formula, symmetry, system, theory, remark, substitution energy [eV]
KCu2NbSe4, Pm, "Ni substituting for Cu (site 2 of 2), 1 in 8", PET-OMat-S (machine-learned potential), -, 0.31
trigonal Zr2Pd4ZnAl, P-3m1, "In incorporated on the Pd sublattice (In_Pd) (next to 4 Pd, 3 Zn and 4 Zr), substitution level 1/16", PBEsol, -, 1.01
A15 Mo3Sn, Pm-3n, "Ge incorporated on the Mo sublattice (Ge_Mo), substitution level 1/24", HSE06, -, 1.54
4Ha-TaSe2, -, "Nb incorporated on the Ta sublattice (Nb_Ta) (site 1 of 3), substitution level 1/12", HSE06+D3(BJ), doubtful: it includes the strain energy of another functional's geometry, -0.10
orthorhombic Ga4AlN5, Imm2, "As incorporated on the N sublattice (As_N) (next to 4 Ga), substitution level 1/25", PBEsol, -, 3.10
orthorhombic LaRu2AlO6, Pmn2_1, "Ba incorporated on the La sublattice (Ba_La), substitution level 1/4", N12, doubtful: it includes the strain energy of another functional's geometry, 3.02
cubic LiZrRhSn, F-43m, "Co incorporated on the Rh sublattice (Co_Rh), substitution level 1/8", r²SCAN+rVV10, -, 1.48
Fe3Ge, Pm-3m, "Ta substituting for Ge, 1 in 8", r2SCAN, -, 1.65
monoclinic Cd5S2Se2Te, Cm, "I incorporated on the Te sublattice (I_Te), substitution level 1/4", r²SCAN+rVV10, doubtful: it includes the strain energy of another functional's geometry, 0.48
tetragonal Cu2ZnSnS4, I-4, "Rh incorporated on the Sn sublattice (Rh_Sn), substitution level 1/4", LDA, doubtful: it includes the strain energy of another functional's geometry, 1.28
monoclinic SrAl4O7, C2/c, "Ta incorporated on the Al sublattice (Ta_Al) (site 2 of 2), substitution level 1/8", r2SCAN, -, 4.30
cubic PaO2, Fm-3m, "Gd incorporated on the Pa sublattice (Gd_Pa), substitution level 1/8", PET-OMat-S (machine-learned potential), -, -0.83
hexagonal WTi2C2Si, P6_3/mmc, "Ga incorporated on the Si sublattice (Ga_Si), substitution level 1/8", r2SCAN, -, -0.23
orthorhombic SnSiGe2, Pmc2_1, "Sb incorporated on the Sn sublattice (Sb_Sn) (site 1 of 2), substitution level 1/8", LDA, doubtful: it includes the strain energy of another functional's geometry, 0.50
orthorhombic In2MnTeO8, Cmmm, "Pb incorporated on the In sublattice (Pb_In), substitution level 1/4", BEEF-vdW, doubtful: the cell isn't fully relaxed, 2.02
C15 TmAl2, -, "Y incorporated on the Tm sublattice (Y_Tm), substitution level 1/8", PET-OMat-S (machine-learned potential), -, -0.09
filled skutterudite LaRu4As12, -, "Pt incorporated on the Ru sublattice (Pt_Ru), substitution level 1/8", PBEsol, -, -0.96
monoclinic Hf3Ta4NbC8, P2/m, "B incorporated on the C sublattice (B_C) (next to 3 Hf, 1 Nb and 2 Ta), substitution level 1/16", PET-OMat-S (machine-learned potential), -, 0.46
trigonal Hf3GeCN, P-3m1, "As incorporated on the Ge sublattice (As_Ge), substitution level 1/6", SevenNet-0 (machine-learned potential), -, -0.33
monoclinic Ga2S3, -, "Ge incorporated on the Ga sublattice (Ge_Ga) (site 2 of 2), substitution level 1/12", r2SCAN, "doubtful: a missing or small moment may come from starting with too little spin, or none", 2.30
orthorhombic LaPd2GeSb, Cmme, "Pb incorporated on the Ge sublattice (Pb_Ge), substitution level 1/6", PET-MAD-S 1.6 (machine-learned potential), -, 0.82
orthorhombic Y2Se2Te, Immm, "P incorporated on the Te sublattice (P_Te), substitution level 1/7", PBEsol, -, 1.77
tetragonal Ba2CuZnO4, P4/mmm, "Sb incorporated on the Cu sublattice (Sb_Cu), substitution level 1/4", r2SCAN, doubtful, 1.00
monoclinic Pd5AuAl6, P2/m, "In incorporated on the Pd sublattice (In_Pd) (site 2 of 3), substitution level 1/20", r²SCAN+SOC, doubtful: it includes the strain energy of another functional's geometry, 2.80
cubic Sc6In2O, Fm-3m, "Pb incorporated on the In sublattice (Pb_In), substitution level 1/8", r²SCAN+SOC, doubtful: it includes the strain energy of another functional's geometry, 0.19
rhombohedral Mg4Rh2AuCu, R-3m, "Cd incorporated on the Mg sublattice (Cd_Mg) (14-fold site), substitution level 1/16", r²SCAN+SOC, doubtful: it includes the strain energy of another functional's geometry, 0.56
monoclinic Mo2Sb3, C2/m, "Bi incorporated on the Sb sublattice (Bi_Sb) (site 3 of 3), substitution level 1/18", SOGGA, doubtful: it includes the strain energy of another functional's geometry, 0.72
monoclinic InSeO3F, P2_1/m, "As incorporated on the O sublattice (As_O) (2-fold site), substitution level 1/12", HSE06, -, 4.60
monoclinic Cs2Tl3Br5, C2/m, "Pb incorporated on the Tl sublattice (Pb_Tl) (6-fold site), substitution level 1/9", HSE06, doubtful: it includes the strain energy of another functional's geometry, 1.86
laitakarite (Bi4Se3), R-3m, "Sc substituting for Bi (6-fold site), 1 in 16", HSE06+D3(BJ), -, -3.46
monoclinic LaAlGeO5, C2/c, "F incorporated on the O sublattice (F_O) (3-fold site), substitution level 1/20", r2SCAN, -, 1.34
InGa3PAs3, Pmm2, "Be substituting for Ga (next to 3 As and 1 P), 1 in 12", HSE06, doubtful, 1.12